Calculated properties

trigonal Gd2CF2 (P-3m1) by SevenNet-l3i5 (machine-learned potential) → volume 15.8 Å³ per atom
hexagonal Pd2Ge (palladium germanide) (P6_3/mmc), at 6 GPa by DFT (PBEsol) → volume 14.2 Å³ per atom